At the r2SCAN ΔSCF level, an O atom (of a hydroxyl; neighbours In at 2.22 Å (which has 5 O), In at 2.27 Å (5 O), In at 2.33 Å (5 O); H at 0.980 Å; 0.98 Å from the defect) at an O vacancy holding two H (charge +2; as one H on metal and a hydroxyl; the missing O was bonded to 2 In, 1 Ga and 1 Zn; nearest metals Ga at 1.9 Å, In at 2.2 Å, In at 2.6 Å, Zn at 2.6 Å and Zn at 3.5 Å) in reduced-density amorphous InGaZnO$_{4}$ (ρ = 4.75 g cm⁻³) (remark: a learned potential made the glass; without the cell's charged background, about 0.2 eV higher per unit of positive charge) shows an oxygen 1s core-level binding energy minus its mean value in the film without defects of 1.88 eV.